Simulation summary

compound	symmetry	case	functional	remark	²⁹Si isotropic hyperfine coupling constant [MHz]	²⁹Si anisotropic hyperfine parameter b (with A∥ = a + 2b) [MHz]
diamond cubic Si	Fd-3m	Zn on Si's site next to Zn on Si's site, charge 0, spin 1, about D3d symmetry, nucleus: Si with 4 Si at 2.36 Å, 2.36 Å from the atom with the most spin, mean of 6 alike	r²SCAN on HSE06 geometries	the ground state is unsure; probably depends on the cell's size; the isotropic part lacks core polarization	-0.03	-0.56
β-trisilicon tetranitride	P6<sub>3</sub>/m, #176	interstitial tantalum atom (Ta<sub>i</sub>), charge -2, spin 1/2, about C1 symmetry, nucleus: Si with 4 N at 1.80 to 1.95 Å and 1 Ta at 2.46 Å, 2.46 Å from the atom with the most spin	PBEsol on HSE06 geometries	a lower, rearranged state exists; the isotropic part lacks core polarization	23.5	0.90
alpha-quartz silicon(IV) oxide	-	magnesium replacing silicon adjacent to boron replacing silicon (MgSi–BSi), charge -2, spin 1/2, about C1 symmetry, nucleus: Si with 4 O at 1.59 to 1.63 Å, 3.09 Å from the atom with the most spin	PBEsol on HSE06 geometries	the isotropic part lacks core polarization	2.06	-0.56
4H-carborundum	-	vacancy on the silicon sublattice adjacent to fluorine replacing carbon (VSi–FC), 4H polytype, charge -2, spin 1/2, on the hexagonal site of Si and the quasi-cubic site of C, about C1 symmetry, nucleus: Si with 4 C at 1.83 to 1.91 Å, 1.83 Å from the atom with the most spin	DD-PBE0 on HSE06 geometries	the isotropic part lacks core polarization	27.9	0.63
sinoite (disilicon dinitride oxide)	-	vacancy on the nitrogen sublattice adjacent to an oxygen-on-nitrogen antisite (VN–ON), charge -1, spin 1/2, about C1 symmetry, nucleus: Si with 1 O at 1.65 Å, 2 N at 1.75 to 1.77 Å and 1 Si at 2.25 Å, 2.25 Å from the atom with the most spin	PBEsol on HSE06 geometries	the isotropic part lacks core polarization	18.0	-3.15
zinc-blende SiGe	F-43m, #216	interstitial copper atom (Cu<sub>i</sub>), an ordered alloy, charge 0, spin 1/2, about Td symmetry, nucleus: Si with 4 Ge at 2.40 Å, 9.9 Å from the atom with the most spin, mean of 12 alike	PBEsol on HSE06 geometries	probably depends on the cell's size; the isotropic part lacks core polarization	-3.68	-0.39